Computed values

According to PET-OMAD-S (machine-learned potential), Al2Ag5 [C2/c, no. 15] has a ΔHf of -0.10 eV/atom.
At the DFT (r2SCAN) level, Ag3PO4 [P-43m, no. 215] shows a ΔHf of -1.23 eV/atom. When Ag3PO4 (P-43n) is measured, the formation enthalpy is -1.2804 eV/atom.
According to DFT (LDA), BiInCd2O6 [R3, no. 146] (remark: doubtful: it includes the strain energy of another functional's geometry) has a ΔHf of -1.40 eV/atom.
According to DFT-PBEsol, Ag3Co4Ir [P3m1, no. 156] has a ΔHf of 0.20 eV/atom.